Calculated properties

Compound, Space group, Theory, ρλ figure of merit for c-axis transport [10⁻¹⁶ Ω m²]
SrRuIrAs2, I-4m2, r2SCAN, 30.75
MgPd₂Ga, "P4/mmm, no. 123", r2SCAN, 9.252